{"compound": "amorphous SiO2 with 4.1 OH per nm²", "system": "reaction O-H* + SiH3(NMe2) → O-SiH3* + HNMe2 (first ligand exchange), 1.45 nm² cell", "method": "RPBE//r²SCAN+rVV10", "remark": "r2SCAN+rVV10 missed its lab check on barriers; a lower path may exist; one patch of a glass that a learned potential made", "Ea, largest rise from a local minimum to a saddle point [eV]": 0.34, "ΔETS with reactants at infinite separation as reference [eV]": 0.13, "reverse activation energy, taken as the largest rise from a minimum to a saddle point [eV]": 0.54}
{"compound": "(100)-oriented germanium (2×1 surface, 1 OH + 1 H on each dimer, all OH on one side of the dimer row)", "system": "etch step (*Ge)2(*GeH)Ge(OH) + HF(g) + HF(g) → (*Ge)2GeF(OH) + *GeH2 + HF(g) (HF breaking the Ge-Ge dimer bond, with a second HF as the proton's relay), Ge site (starting bonds O 1.80, Ge 2.44, Ge 2.45, Ge 2.51 Å) whose 2.51 Å bond is broken, cell area 1.28 nm²", "method": "HSE06-D3(BJ)//r²SCAN+rVV10 with a ωB97M-V cluster correction", "remark": "r2SCAN+rVV10 missed its lab check on barriers; the relay never takes the proton", "Ea (from the adsorbed state) [eV]": 1.84, "saddle-point energy relative to the separated-reactant asymptote [eV]": 0.32, "activation barrier in the backward direction from an intermediate [eV]": 1.72}